First-principles data

Formula & Functional & d(I_ads–Si_surf), shortest [Å] & d(I_ads–Co_surf), shortest [Å] & d$_{max}$(I-Si) within the adsorbate [Å] \\
\hline
SiI$_4$ adsorbate on the Co/Si-terminated CoSi$_2$(110) facet & rev-vdW-DF2 & 3.10 & 2.65 & 2.57 \\